Computed values

When an O atom (neighbours Ga at 1.84 Å (which has 4 O), Zn at 1.88 Å (3 O), In at 2.12 Å (5 O); 2.65 Å from the defect) at interstitial H (charge 0; as H on metal; nearest metals Zn at 1.6 Å, Ga at 3.5 Å, Ga at 4.1 Å, Ga at 4.2 Å and In at 4.4 Å) in low-density a-InGaZnO4 model with ρ = 4.75 g·cm⁻³ is calculated with LAK on r2SCAN geometries (remark: a learned potential made the glass; this form is never the stable one in HSE06), the atomic s spin population ρ_s in the PAW sphere is 0.006 electrons and the p spin population ρ_p inside the atom's PAW sphere is 0.154 electrons.